formula, case, functional, remark, core-level Si 2p binding-energy shift (relative to the same atom without the defect) [eV]
SiO2 film on the Si(001) substrate in model 3, Si atom (bonded to 1 O at 1.64 Å and 3 Si at 2.32 to 2.35 Å; 3.0 Å from the defect's centre; 2.4 Å into the Si from the interface) at a regular Si-Si bond with added H (charge 0; spin moment 1 μB; 0.5 Å into the Si from the interface) in a stack, PBEsol ΔSCF on HSE06 geometries, "atoms' shifts narrowly missed their lab check; one small model of the interface; the mean of any spin-split line; the passivant doesn't stay bonded at the defect; the named bond stays whole, and another breaks; the frozen core made Si's shifts 12% too large in test molecules", 0.03